compound & symmetry & functional & energy of formation [eV per atom] & experimental value \\
\hline
Hf2Sc5Pb2N6 & P6_3/mmc & r²SCAN+rVV10 & -1.76 & - \\
TaNaN2 & R3 & r2SCAN & -1.05 & - \\
Al7Ag5Ba & Imm2 & r2SCAN & -0.13 & - \\
GaPt2GeSe8 & C2/m & r²SCAN+D4 & -0.39 & - \\
Cu16SiB15PSe31 & P1 & r²SCANh & -0.23 & - \\
W2OsRh3 & Pmn21 & r2SCAN & -0.17 & - \\
AlPt4Fe3 & P4/mmm & r2SCAN & -0.52 & - \\
Mg16Hf16PN31 & Fmm2 & r²SCANh & -1.63 & - \\
Sn2Ru2Sr & I4/mmm & r2SCAN & -0.27 & - \\
Li6Mg2Cd3ZnTe6Br6 & Pm & r2SCAN & -1.21 & - \\
Ni9Pt & P4/m & r2SCAN & -0.03 & Pt0.1Ni0.9 (alloy, Fm-3m): formation enthalpy = -2.72 kJ/mol (298 K, solid solution, from solid Pt and Ni) \\
Al2GeS4 & P31m & HSE06+D3 & -0.86 & - \\
TcNi4Mg13O18 & P4/nmm & r²SCAN+U & -2.48 & - \\
Li4Zn2InSbS8 & P222 & r²SCAN+rVV10 & -1.01 & - \\
ReCoN2 & P-6m2 & r2SCAN & -0.03 & - \\
MgBa2H2S2 & I4/mmm & HSE06 & -1.42 & - \\
Lu4Sc4GaAl7O24 & P-1 & HSE06 & -3.33 & - \\
V2NiCa2O9 & P-1 & r²SCAN+U & -2.39 & - \\
SrLaPTe & P4/nmm & HSE06+D3 & -1.81 & - \\
W5N8 & P6_3/mmc & r2SCAN & -0.36 & - \\
Ni4MgSc & F-43m & r2SCAN & -0.38 & - \\
SnWO4 & P21/c & r2SCAN & -2.00 & SnWO4 (phase not stated): formation enthalpy = -1163 kJ/mol, or -2.009 eV/atom (298 K) \\
Ca8MgCd3As4Te6 & P-3m1 & r²SCAN+rVV10 & -1.43 & - \\
SnTe2 & I4/mcm & r²SCAN+rVV10 & -0.11 & - \\
MgZnTe2 & Pna21 & r2SCAN & -0.80 & - \\
Sc16Ni4CsGe4Te16 & P-6m2 & r²SCAN+rVV10 & -1.25 & - \\
moncheite (PtTe2) & - & r²SCAN+D4 & -0.43 & formation enthalpy = -14 kcal/mol (298 K) \\
Hf6BaN8 & P2/m & r²SCAN+rVV10 & -1.86 & - \\
AlZn4AsS4 & Cmc2_1 & r2SCAN & -0.89 & - \\
YCaSi2Te6 & R3 & r2SCAN & -0.79 & - \\
MoGaSi & Fdd2 & r2SCAN & -0.26 & - \\
MoTa2BAs & Cmcm & r²SCAN+rVV10 & -0.56 & - \\